First-principles data

compound & symmetry & theory & remark & result \\
\hline
C$_{6}$H$_{11}$Cl$_{13}$N$_{2}$Zn$_{6}$ & C2 & r2SCAN+rVV10 & - & elastic tensor component C$_{46}$ -0.1 GPa \\
Ca$_{2}$Mg$_{2}$Cu & Ibam & r²SCAN & elastically unstable & elastic tensor component C$_{11}$ 55.2 GPa; elastic tensor component C$_{12}$ 22.7 GPa; elastic tensor component C$_{13}$ 17.9 GPa; elastic tensor component C$_{22}$ 51.1 GPa; elastic tensor component C$_{23}$ 16.4 GPa; elastic tensor component C$_{33}$ 41.2 GPa \\
Ag$_{2}$In$_{2}$Ga & C2/m & r²SCAN & elastically unstable & elastic tensor component C$_{11}$ 80.6 GPa; elastic tensor component C$_{12}$ 38.8 GPa; elastic tensor component C$_{13}$ 46.3 GPa; elastic tensor component C$_{22}$ 102 GPa; elastic tensor component C$_{23}$ 48.1 GPa; elastic tensor component C$_{33}$ 95.4 GPa \\
Mn$_{2}$Pd$_{9}$Cu & P4/mmm & r²SCAN & - & elastic tensor component C$_{11}$ 209 GPa; elastic tensor component C$_{12}$ 143 GPa; elastic tensor component C$_{13}$ 147 GPa; elastic tensor component C$_{33}$ 211 GPa; elastic tensor component C$_{44}$ 80.6 GPa; elastic tensor component C$_{66}$ 76.9 GPa \\
Sc$_{4}$BiPSe$_{2}$ & P2/m & r²SCAN & - & elastic tensor component C$_{11}$ 143 GPa; elastic tensor component C$_{12}$ 42.2 GPa; elastic tensor component C$_{13}$ 52.3 GPa; elastic tensor component C$_{22}$ 148 GPa; elastic tensor component C$_{23}$ 55.9 GPa; elastic tensor component C$_{33}$ 139 GPa \\
BaTa$_{2}$F$_{12}$ & P1 & r²SCAN & - & elastic tensor component C$_{24}$ 3.4 GPa; elastic tensor component C$_{25}$ 2.9 GPa; elastic tensor component C$_{26}$ 1.4 GPa; elastic tensor component C$_{34}$ 2.3 GPa; elastic tensor component C$_{35}$ 6.0 GPa; elastic tensor component C$_{36}$ -3.0 GPa \\
FeZn$_{2}$Al & I4/mmm & r²SCAN & - & elastic tensor component C$_{11}$ 152 GPa; elastic tensor component C$_{12}$ 106 GPa; elastic tensor component C$_{13}$ 89.7 GPa; elastic tensor component C$_{33}$ 205 GPa; elastic tensor component C$_{44}$ 92.8 GPa; elastic tensor component C$_{66}$ 105 GPa \\
Mg$_{23}$Al$_{30}$ & R$\bar{3}$ & r²SCAN & - & elastic tensor component C$_{15}$ 2.0 GPa \\
PtZn7 & Fm-3m & r²SCAN & - & elastic tensor component C$_{11}$ 155 GPa; elastic tensor component C$_{12}$ 105 GPa; elastic tensor component C$_{44}$ 53.9 GPa \\
WMo$_{14}$Cr & P4/mmm & r²SCAN & - & elastic tensor component C$_{11}$ 480 GPa; elastic tensor component C$_{12}$ 151 GPa; elastic tensor component C$_{13}$ 151 GPa; elastic tensor component C$_{33}$ 480 GPa; elastic tensor component C$_{44}$ 106 GPa; elastic tensor component C$_{66}$ 105 GPa \\
CaTiPt$_{2}$ & P4/mmm & r²SCAN & - & elastic tensor component C$_{11}$ 147 GPa; elastic tensor component C$_{12}$ 113 GPa; elastic tensor component C$_{13}$ 84.7 GPa; elastic tensor component C$_{33}$ 187 GPa; elastic tensor component C$_{44}$ 42.4 GPa; elastic tensor component C$_{66}$ 52.5 GPa \\
Y$_{4}$Te$_{2}$SeS$_{4}$ & C2/m & r2SCAN+rVV10 & - & elastic tensor component C$_{46}$ 9.8 GPa \\